Simulation summary

At the RPA@r²SCAN level, CdSr2O3 [I4/mmm, tetragonal] shows a formation energy of -2.42 eV atom⁻¹.

At the DFT (LDA) level, CoFe2B2 [Immm, orthorhombic] (at 10 GPa) shows a calculated band gap E_g of 0.00 eV.

At the DFT-PBEsol level, CdCu2GeSe2Te2 [C2, monoclinic] (-0.8% biaxial strain in the (010) plane) shows a calculated band gap E_g of 0.00 eV.

According to DFT-PBEsol, AgY [Cmcm, orthorhombic] has a calculated band gap E_g of 0.00 eV. In the lab, AgY (B2 (CsCl type), Pm-3m) shows a band gap of 0 eV (a metal, no gap).

At the DFT-HSE06 level, Li2GeTe3 [Cc] (remark: doubtful: it includes the strain energy of another functional's geometry) shows a formation energy of -0.58 eV atom⁻¹.

According to DFT-HSE06, NaTiS2 (sodium titanium disulfide) [P-3m1, trigonal] (at 10 GPa) has a calculated band gap E_g of 0.00 eV.

At the DFT-HSE06 level, MnAu4S4 [I-42m, tetragonal] shows a formation energy of 0.03 eV atom⁻¹.

According to DFT-HSE06, Fe2Y4Cd3 [P2/m, monoclinic] (remark: doubtful: it relaxed to a cell whose proportions differ from the given one's by over 8%) has a density of states within about 0.2 eV of the Fermi energy of 0.576 states/eV per atom, a near-E_F spin polarization of -8.88 % and a maximum site-projected spin moment of 2.975 Bohr magnetons.